Calculated properties

gaseous HF; ωB97X-D3(BJ); μ 1.90 D
amorphous Al2O3 with 7.2 OH/nm², reaction O-H* + GeCl4 → O-GeCl3* + HCl, supercell area 1.11 nm², p_gas = 10 Pa; transition-state theory on optB88-vdW//r2SCAN+rVV10 (remark: r2SCAN+rVV10 missed its lab check on sticking probabilities; one patch of a glass that a learned potential made; the slab has a lower form); log10 of the back-reaction rate constant in s⁻¹ at 250 °C 9.1; decadic logarithm of the reaction probability per incident molecule at 250 °C 0.0
alpha-quartz SiO2 (P3221), Pt-on-Si substitution; G0W0 from r2SCAN + r2SCAN relaxation energies (remark: spin-orbit coupling matters here, and is left out; less sure for a partly filled d or f shell; the host's gap may be too narrow; not converged with the cell's size; not checked against measurements); (−1/−2) CTL above the VBM 6.57 eV
gas-phase reaction MoO2Cl2(OMe2) → MoO2Cl2 + Me2O; r2SCAN-D4//PBE0-D3(BJ) (remark: this method missed its lab check); BDE at 298 K 41.3 kJ/mol